Computed values

roubaultite (Cu2U3O8(CO3)2(OH)2·4H2O)
functional: r2SCAN+rVV10 shifted to the HSE06 gap
refractive index at 589 nm for light polarized at 42° to a: 1.79
n(589 nm) at 12° from c: 1.80
refractive index at 589 nm for light polarized at 44° to b: 1.87

In2CrWO8 [Cmmm]
functional: r2SCAN+U
net magnetization: 0.00 μB per atom

LiAg2SbCl6 [R3]
functional: r²SCAN
electron effective mass m*: 1.40 mₑ

KVNiAs2 [I-4m2]
functional: r²SCAN
arsenic 4s occupation number per atom: 1.7
centre of gravity of the occupied As 4s states with respect to the top of the valence band: -11.06 eV
arsenic 4p occupation number per atom: 4.0
centre of gravity of the occupied As 4p states with respect to the top of the valence band: -3.07 eV

Rb3K3Se4S2 [P-62m, hexagonal]
functional: r2SCAN+rVV10
ΔEf: -1.10 eV per atom

MnGeS3 [P2_1/c, monoclinic]
functional: r2SCAN+rVV10
pressure coefficient of the band gap dE_g/dP: -72.7 meV/GPa
theoretical derivative of the band gap with respect to ln V: 1.15 eV
theoretical direct band gap deformation potential ∂Eg,dir/∂ln V: 2.19 eV
d(log moment)/d(log volume): 0.06
inverse volume compressibility: 15.8 GPa

Sc2NpPuO8 [Cmmm, orthorhombic]
functional: r2SCAN+U
net magnetization: 0.42 μB per atom

Na2Y2HfSe6 [C2/m, monoclinic]
functional: r2SCAN+rVV10
theoretical VBM–CBM gap: 1.82 eV

Ba3LaFe2O9 [P-3m1, trigonal]
functional: HSE
theoretical energy gap for one spin direction: 2.77 eV

Ba2LaCu2CoO7 [Pmmm, orthorhombic]
functional: r2SCAN+U
mean Ba Bader volume: 22.2 Å^3
mean La Bader volume: 17.0 Å^3
mean Cu Bader volume: 10.0 Å^3
mean Co Bader volume: 12.4 Å^3
mean O Bader volume: 12.5 Å^3

Ca2AgCoN2 [Pmmm]
functional: r²SCAN
pressure coefficient of the band gap dE_g/dP: -45.7 meV/GPa
theoretical derivative of the band gap with respect to ln V: 3.96 eV
theoretical direct band gap deformation potential ∂Eg,dir/∂ln V: 3.58 eV
d(log moment)/d(log volume): 0.67
inverse volume compressibility: 86.6 GPa

Y3BSe6 [Cmc21]
functional: r2SCAN+rVV10
dNN(B–Se): 2.08 Å
dNN(Y–Se): 2.76 Å

NaBa3NbO6 [R-3c, rhombohedral]
functional: r²SCAN
energy separation between the two highest valence bands: 0.00 eV

SrNiRhAs2 [I-4m2, tetragonal]
functional: r²SCAN
ΔEf: -0.77 eV per atom

Ag6InSb [P4/mmm]
functional: r²SCAN
silver 4d occupation number per atom: 9.8
centre of gravity of the occupied Ag 4d states with respect to the Fermi energy: -4.99 eV
indium 5s occupation number per atom: 1.4
centre of gravity of the occupied In 5s states with respect to the Fermi energy: -5.93 eV
indium 5p occupation number per atom: 2.5
centre of gravity of the occupied In 5p states with respect to the Fermi energy: -3.39 eV

SrV4S7 [P2_1/c, monoclinic]
functional: r²SCAN
4d-projected local density of states at the Fermi level per eV per strontium atom: 0.032
3d-projected local density of states at the Fermi level per eV per vanadium atom: 0.56
3p-projected local density of states at the Fermi level per eV per sulfur atom: 0.11

Ba3SrPa2N6 [C2/m, monoclinic]
functional: r²SCAN
hole mass 8° off the bc-plane normal: 0.32 mₑ
mh* (8° from c): 3.1 mₑ
effective mass of holes in the b direction: 3.8 mₑ

La8SiAs3Te4 [R-3m, rhombohedral]
functional: r2SCAN+rVV10
bandgap calculated with spin–orbit coupling (SOC): 0.00 eV

MgPtZn2 [Fm-3m, cubic]
functional: r²SCAN
DOS at EF with SOC: 0.27 per eV per atom
cohesive energy with SOC: 2.93 eV per atom

CaIrSn [Pnma]
functional: r²SCAN
unscreened Drude plasma energy: 4.00 eV
lowest principal unscreened plasma frequency: 3.34 eV
energy of the lowest plasmon mode: 13.34 eV
−ε1/ε2 at 633 nm: 0.34
solar absorptance of an opaque sample: 41 %
fraction of daylight transmitted by a 10-nm-thick film: 32 %

MnCrSbF6 [C2/c, monoclinic]
functional: r2SCAN+U
K0: 48 GPa

BaSrNi3 [P3m1]
functional: r2SCAN+rVV10
Drude plasma frequency: 2.85 eV
Fermi-surface rms average of vF: 3.44 ×10⁵ m/s
resistivity–mean free path product (ρλ): 23.9 ×10⁻¹⁶ Ω m²
minimum plasma frequency: 2.18 eV
Drude plasma energy (maximum over directions): 3.13 eV
figure of merit ρλ along the optimal transport axis: 19.7 ×10⁻¹⁶ Ω m²

BaAsO2Cl [Cmcm, orthorhombic]
functional: r²SCAN
energy above hull (E_hull): 79 meV/atom
cohesive energy: 4.57 eV per atom
mass density: 4.64 g/cm^3

YRh2B2C [I4/mmm, tetragonal]
functional: r²SCAN
average Bader charge of Y: 1.92 e
average Bader charge of Rh: -0.51 e
average Bader charge of B: 0.77 e
average Bader charge of C: -2.44 e

Sr2AuGa3Sn4 [P-4m2, tetragonal]
functional: r²SCAN
imaginary part of the interband dielectric function at 0.5 eV: 44
imaginary part of the interband dielectric function at 0.75 eV: 30
imaginary part of the interband dielectric function at 1 eV: 17
imaginary part of the interband dielectric function at 1.25 eV: 16
imaginary part of the interband dielectric function at 1.5 eV: 22
imaginary part of the interband dielectric function at 2 eV: 27

CrPd9Ga2 [P4/mmm]
functional: r²SCAN
gallium 4p occupation number per atom: 1.9
centre of gravity of the occupied Ga 4p states with respect to the Fermi energy: -3.89 eV

Mn2PdTe6 [P-31m, trigonal]
functional: r2SCAN+rVV10
mean atomic volume: 25.7 A^3/atom

PdAu6Zn2 [C2/m, monoclinic]
functional: r²SCAN
real relative permittivity (n² − k²) at 633 nm: -11
ε2 at 633 nm: 14

Sr2SnMoO6 [P2_1/c, monoclinic]
functional: r²SCAN
dNN(Mo–O): 2.01 Å
dNN(Sn–O): 2.04 Å
dNN(Sr–O): 2.49 Å

Sr2AuGa3Ge4 [P-4m2, tetragonal]
functional: r²SCAN
mean atomic volume: 21.6 A^3/atom

Sc3Pd12Sn [P4/mmm, tetragonal]
functional: r²SCAN
remark: metallic, and in good metals electrons carry most of the heat
bulk/shear modulus ratio: 2.74
speed of longitudinal sound waves: 4.88 km s⁻¹
vt: 2.41 km s⁻¹
mean sound velocity vm: 2.71 km s⁻¹
θ_Debye: 322 K
minimum phonon thermal conductivity: 0.86 W m⁻¹ K⁻¹

ordered Sc3Ga0.5Al0.5 [Pm-3, cubic]
functional: r²SCAN
mean atomic volume: 21.4 A^3/atom